First-principles data

HSE06 ΔSCF on r²SCAN+rVV10 geometries gives a surface Hf atom (bonded to 6 O, and to F of the adsorbate; 3.3 Å below the adsorbate-free surface's top heavy atom) beside intact adsorbed SiMe3F on HfO₂ (amorphous, 6.7 surface OH per nm²) (adsorbed at a surface density of 0.84 × 10¹⁴ per cm²) (remark: its lab check passed, but had no case like this; one small patch, and a learned potential made the glass; its calibration, in a metal, may not carry over; less sure for a transition metal in a compound) an E_B(Hf 4f7/2) (adsorbate-free surface E_vac = 0, calibrated to one experimental line) of 20.84 eV. RPBE gives an adsorbed Mo monomer on a pseudomorphic Pd double layer on Cu(100) (remark: not checked against measurements; it may sink or react before it hops; the adatom is partly embedded, or the surface buckles under it; probably depends on the cell's size; functionals disagree on its spin; the added element's arrangement is assumed) a barrier for replacement of a surface-layer atom by the adatom (exchange process) of 0.215 eV. ωB97M-V/SMD//B3LYP-D4 with no outer waters predicts that [WO₂(C₂H₂O₃)(OH)]⁻ in aqueous solution (distorted square pyramidal, singlet, ligand bound by 1 alcohol O and 1 carboxyl O; ligand, in any protonation state: glycolate) has a WBI(W–O_alcohol) of 0.75, a WBI of the W–O bond to the ligand's carboxyl group of 0.40, a W–O(oxo) WBI of 1.61 and a Wiberg index for the tungsten–hydroxide bond of 0.78. RPBE on r²SCAN geometries gives vacancy-mediated osmium diffusion in V₂N (divanadium nitride) [P-31m] (on the V sublattice, in a pair with one V vacancy) (remark: the same calculation in r2SCAN missed its lab check) a Q at fixed vacancy concentration of 2.32 eV. In experiments on CoAl (CsCl type, Pm-3m) at ambient pressure, a = 2.86 Å. r2SCAN predicts that CoAl (cobalt aluminide) [Pm-3m] (isobaric, 4 GPa hydrostatic pressure) has a unit cell dimension a of 2.802 Å. optB88-vdW//rev-vdW-DF2 gives the splitting of adsorbed SiH₄ into adsorbed SiH₃ and one hydrogen adatom on Si-terminated NiSi₂(111) with silicon predeposited at an areal density of 15.6 atoms/nm² (in-plane cell area 1.15 nm²) (remark: the same calculation in rev-vdW-DF2 missed its lab check on clean surfaces' barriers) a barrier height from the adsorbed reactant to the transition state of 0.88 eV, an apparent activation energy relative to the gas-phase reactant of 0.66 eV and an E_TS(covered) − E_TS(clean), both relative to the gas phase of 0.03 eV. r²SCAN on HSE06 geometries predicts that Rh on Zn's site in wurtzite ZnO [P63mc] (charge +2, spin 1/2, about Cs symmetry, nucleus: O with 1 Rh at 1.89 Å and 3 Zn at 2.06 to 2.11 Å, 1.89 Å from the atom with the most spin) (remark: in a test radical the isotropic part was over 25% off the all-electron value) has a ¹⁷O A_iso of -14.8 MHz and an anisotropic ¹⁷O hyperfine coupling constant b (A∥ = a + 2b) of -15.1 MHz. rev-vdW-DF2 gives an ordered monolayer of the carboxylic acid C12H25NO2 (R-COOH → RCOO* + ½ H2, R = 11-aminoundecyl) on bare Ir(111) (4.49 molecules per nm², 2 per cell) (remark: this kind of calculation missed its lab check; such tilts were far too large) a mean θ_tilt (tail axis to surface normal) of 38.5 °.